{"compound": "Si2N2O", "system": "N knock-on, sinoite-type, c < b < a setting, 3-coordinated by Si, 200-atom cell, T = 0 K, PKA direction ~3° from [100], 59° from the closest bond direction, passing 1.1 Å from the O atom 2.5 Å ahead, one run, E_PKA = 18.8 eV", "method": "r2SCAN molecular dynamics", "potential energy relative to the perfect crystal at 26.95 fs [eV]": 14.24, "potential energy relative to the perfect crystal at 38.87 fs [eV]": 15.15, "potential energy relative to the perfect crystal at 59.47 fs [eV]": 15.24, "potential energy relative to the perfect crystal at 89.31 fs [eV]": 14.43, "potential energy relative to the perfect crystal at 131.42 fs [eV]": 13.95, "potential energy relative to the perfect crystal at 194.57 fs [eV]": 13.29}